1. a-HfO2 with a surface OH coverage of 6.7 per nm², reaction O-H* + HfCl4 → O-HfCl3* + HCl at a full inhibitor layer of butyl(dimethylamino)dimethylsilane (bound by SiMe2(nBu)(NMe2) + H* → SiC6H15* + C2H7N; 2.5 per nm²), 1.19 nm² supercell: rev-vdW-DF2//r²SCAN+rVV10 (remark: not checked against measurements; one patch of a glass that a learned potential made; the top may be a constrained point on the way into the layer) transition-state energy (relative to the separated reactants) 1.35 eV, shift of the transition-state energy by the inhibitor (inhibited less uninhibited surface, each at its best site) 2.67 eV
2. pristine W(110), reaction [C4H9S]* + HfCl4 → Cl* + [C4H9S]HfCl3* at a full inhibitor layer of butanethiol (bound by BuSH → C4H9S* + ½ H2; 6.1 per nm²), less one molecule per cell,, 1.48 nm² supercell: rev-vdW-DF2//r²SCAN+rVV10 (remark: not checked against measurements; the reference layer relaxed to a lower form; the top may be a constrained point on the way into the layer) transition-state energy (relative to the separated reactants) 0.39 eV
3. alpha-cristobalite SiO2(101) with 4.9 surface hydroxyls per nm² present as single silanols, reaction O-H* + HfCl4 → O-HfCl3* + HCl at a full inhibitor layer of (dimethylamino)trimethylsilane (bound by SiMe3(NMe2) + H* → SiC3H9* + C2H7N; 2.5 per nm²), 1.63 nm² supercell: optB88-vdW//r²SCAN+rVV10 (remark: not checked against measurements; from a constrained structure, not a true saddle; the true top may be higher) transition-state energy (relative to the separated reactants) 0.34 eV, shift of the transition-state energy by the inhibitor (inhibited less uninhibited surface, each at its best site) 1.14 eV
4. bare TiN(100) slab, reaction Mo(cht)(CO)3 → C10H7MoO3* + H* (by C-H scission, on the surface's metal atoms; Mo(cht)(CO)3 = tricarbonyl(cycloheptatriene)molybdenum) at a full inhibitor layer of ethanol (bound by EtOH → C2H5O* + ½ H2; 6.7 per nm²), 1.78 nm² supercell: rev-vdW-DF2//r²SCAN+rVV10 (remark: not checked against measurements; from a constrained structure, not a true saddle; other bonds change too) transition-state energy (relative to the separated reactants) 2.98 eV, shift of the transition-state energy by the inhibitor (inhibited less uninhibited surface, each at its best site) 3.14 eV